Simulation summary

ZrTaC2 (space group R-3m) / DFT (PBEsol) / density ρ: 10.47 g/cc / E_compound − E_competing phases: -18 meV per atom / electronic DOS g(E_F): 0.28 per eV per atom
La3InO6 (space group Cmc21) / r2SCAN meta-GGA / density ρ: 6.33 g/cc / E_compound − E_competing phases: 29 meV per atom / atomization energy per atom: 6.33 eV atom⁻¹
KCo2As2 (space group I4/mmm) / r2SCAN+rVV10 / density ρ: 5.44 g/cc / E_compound − E_competing phases: -41 meV per atom / atomization energy per atom: 3.78 eV atom⁻¹ / electronic DOS g(E_F): 0.35 per eV per atom
BiAlTeCl4 (space group I-4) / r2SCAN meta-GGA / density ρ: 3.75 g/cc / E_compound − E_competing phases: -8 meV per atom / atomization energy per atom: 3.23 eV atom⁻¹